Computed values

## zinc-blende GaAs (space group F-43m), B on Ga's site next to a vacancy of Ga, charge -3, Cs symmetry, atom: the defect's B, with 4 As as neighbours
r2SCAN results
on-site force constant along the stiffest axis (all other atoms fixed): 10.5 eV/Å²
on-site force constant along the intermediate principal axis (all other atoms fixed): 8.31 eV/Å²
self-force constant along the softest principal axis with the rest of the lattice frozen: 7.70 eV/Å²